crystal, space group, system, functional, result
tetragonal AsCaGeNi2, I4mm, -, r2SCAN, "ρph(300 K) along the best-conducting direction (r2SCAN, SOC-corrected where applicable) 22.81 micro-ohm cm"
Zr4NbC5, C2/m, spin-orbit: if heavy, r2SCAN, "ρph(300 K) along the best-conducting direction (r2SCAN, SOC-corrected where applicable) 20.43 micro-ohm cm; ratio of worst-direction to best-direction resistivity in r2SCAN, after any SOC correction 1.20; ρph(77 K) from Ziman's formula (r2SCAN, with any SOC correction) 1.74 micro-ohm cm; phonon-limited TCR at room temperature 0.476 % per K; r2SCAN Drude scattering time τ of electrons at room temperature, including any SOC correction 11.5 fs; plasma energy ħω_p calculated with r2SCAN, including any SOC shift 4.35 eV"
orthorhombic Er2LaSi4, Immm, -, r2SCAN, "ρph(300 K) along the best-conducting direction (r2SCAN, SOC-corrected where applicable) 18.14 micro-ohm cm"
tetragonal BSc5Se4, I4/m, -, r2SCAN, "ρph(300 K) along the best-conducting direction (r2SCAN, SOC-corrected where applicable) 26.00 micro-ohm cm"
orthorhombic NZr4, Cmce, -, r2SCAN, "ρph(300 K) along the best-conducting direction (r2SCAN, SOC-corrected where applicable) 47.93 micro-ohm cm"
orthorhombic CdPd3Sr3, Cmcm, -, r2SCAN, "ρph(300 K) along the best-conducting direction (r2SCAN, SOC-corrected where applicable) 18.09 micro-ohm cm"
LaCoGeN, P4/nmm, -, r2SCAN, "ρph(300 K) along the best-conducting direction (r2SCAN, SOC-corrected where applicable) 45.67 micro-ohm cm"
tetragonal In8NiY2, P4/mmm, -, r2SCAN, "ρph(300 K) along the best-conducting direction (r2SCAN, SOC-corrected where applicable) 14.30 micro-ohm cm"